Simulation summary

formula	symmetry	case	theory	remark	result
Co(0001) (clean surface)	-	reaction Hf(NMe2)4 → C8H23HfN4* + H* (by C-H scission; Hf(NMe2)4 = tetrakis(dimethylamido)hafnium) at a full inhibitor layer of acetic acid (bound by AcOH → C2H3O2* + ½ H2; 6.8 per nm²), less one molecule per cell,, supercell area of 1.47 nm²	rev-vdW-DF2//r²SCAN+rVV10	not checked against measurements; a product has no bond to the surface, and might desorb	ΔEr for forming the adsorbed products from the non-interacting reactants 0.28 eV
polar orthorhombic (Pca21) Hf₀.₅Zr₀.₅O₂ with In on 12.5% of the cation sites and compensating vacancies on 3.12% of the O sites	-	zero stress, single Hf₁₄Zr₁₄In₄O₆₂ SQS, homogeneous polarization switching via the tetragonal phase	r²SCAN+rVV10	this method missed its lab check; the tetragonal structure is distorted; real films switch at far lower fields	intrinsic switching field from the maximum slope of the energy path, forward 7.1 MV/cm; Ec,int from the path's maximum slope, backward direction 6.1 MV/cm
gas-phase EI fragmentation pathway CF₃CN + e⁻ → CF₃C + N⁺ + 2e⁻	-	parent molecule: trifluoroacetonitrile	r²SCAN-D4//ωB97X-D3(BJ)	-	0 K thermochemical threshold energy 23.84 eV
theta-Al2O3	C2/m	vacancy of O, charge -1, spin 1/2, on the O site with 3 Al at a mean 1.79 Å, about Cs symmetry, nucleus: O with 4 Al at 1.80 to 2.00 Å, 1.96 Å from the atom with the most spin	r²SCAN on HSE06 geometries	in a test radical the isotropic part was over 25% off the all-electron value	¹⁷O hyperfine coupling (Axx + Ayy + Azz)/3 -4.25 MHz; ¹⁷O axial hyperfine parameter b with A∥ = a + 2b -0.29 MHz
amorphous In-Ga oxide (In:Ga = 1:1)	-	Ga atom (bonded to 4 O at 1.82 to 1.96 Å), defect-free, quenched sample 1	LAK on r²SCAN geometries	such values missed their lab check; a learned potential made the glass	C_Q(⁷¹Ga) 24.4 MHz
cleavage of the Si–O bond by H₂O₂ (O–O bond retained) in water for the Si(OH)F₂-OSiH₃ cluster model of SiO₂	-	3 extra explicit H2O, [etchant] = 1 M, associative pathway	DLPNO-CCSD(T)/CBS//B3LYP-D4 plus ωB97M-V/SMD solvation	this method missed its lab check	ΔGRC relative to isolated reactants (T = 25 °C) 29.9 kJ mol⁻¹; Gibbs free energy difference ΔG at 25 °C of transition state 1 (Si-O formation accompanied by H transfer) with respect to the sum of the isolated reactants 60.1 kJ mol⁻¹; ΔG for forming the first intermediate, an adduct, from the separate reactants at 25 °C 54.0 kJ mol⁻¹; relative free energy of the second transition structure (H transfer) at 25 °C, with the sum of the isolated reactants set to zero 79.7 kJ mol⁻¹; Gibbs free energy of the second intermediate (adduct) relative to the separated reactants at 25 °C 77.1 kJ mol⁻¹; relative Gibbs energy of TS3 (Si-O scission, 25 °C, separated reactants = 0) 76.0 kJ mol⁻¹
CsCl-type IrAl(110) under a thin melt-quenched SiC layer	-	layer of 43 atoms per nm², mean of 2 samples, 101 Å² surface cell	r²SCAN	a learned potential made the layer	mean length of the Al–C bonds joining the added atoms to the substrate 2.14 Å; mean length of the Al–Si bonds joining the added atoms to the substrate 2.74 Å; mean length of the Ir–Si bonds joining the added atoms to the substrate 2.46 Å
amorphous SiO2 with 4.1 OH per nm²	-	reaction O-H* + Ru(tmm)(CO)3 → O-Ru(CO)3(tmm·H)* (Ru(tmm)(CO)3 = tricarbonyl(trimethylenemethane)ruthenium) at a full inhibitor layer of methanesulfonic acid (bound by MeSO3H + OH* → CH3SO3* + H2O; 3.4 per nm²), less one molecule per cell,, 1.45 nm² cell	optB88-vdW//r²SCAN+rVV10	not checked against measurements; one patch of a glass that a learned potential made; the slab has a lower form	ΔEr for forming the adsorbed products from the non-interacting reactants -0.34 eV
amorphous MoO3 with 4.1 OH per nm² (a model of molybdenum's native oxide), carrying the product of O-H* + MoO2Cl2 → O-MoO2Cl* + HCl	-	reaction MoO2Cl* + H2 → (MoO2Cl·H2)* (with its H-H bond parted), 1.46 nm² supercell, gas pressure 10 Pa	transition-state theory on HSE06-D3(BJ)//r²SCAN+rVV10	not checked against measurements; a structure isn't fully relaxed; one patch of a glass that a learned potential made; the path was followed in a higher electronic state; the precursor's own reaction is doubtful; with estimated vibrations	log10(net TOF / s⁻¹) at 150 °C, without competing reactions -17.8; log10(net TOF / s⁻¹) at 250 °C, without competing reactions -14.0; log10(net TOF / s⁻¹) at 350 °C, without competing reactions -11.3; log10(net TOF / s⁻¹) at 450 °C, without competing reactions -9.4
L10 CuAu	P4/mmm	r2SCAN structure	r²SCAN + SOC	the lattice has imaginary phonons at 295 K in one or more functionals	Sharvin conductance per unit area through the (001) plane 0.861 ×10¹⁵ S/m²; Sharvin conductance per unit area through the (100) plane 0.949 ×10¹⁵ S/m²; Sharvin conductance per unit area through the (110) plane 0.900 ×10¹⁵ S/m²; Sharvin conductance per unit area through the (101) plane 0.883 ×10¹⁵ S/m²; Sharvin conductance per unit area through the (111) plane 0.926 ×10¹⁵ S/m²
InGaZnO₄ (amorphous)	-	In atom (bonded to 5 O; 3.47 Å from the defect) at an O vacancy (charge 0; the missing O was bonded to 2 Ga and 1 Zn; nearest metals Ga at 1.1 Å, Zn at 2.1 Å, Ga at 2.8 Å, Ga at 3.0 Å and Ga at 3.2 Å)	LAK on r²SCAN geometries	such values missed their lab check, which had only other elements; a learned potential made the glass	QCC C_Q for In-115 -140 MHz
an isolated pair of neutral I and Hg atoms	-	lowest electronic state found	scalar-relativistic r²SCAN	-	highest occupied one-electron energy level at an internuclear separation of 2.6 Å -6.09 eV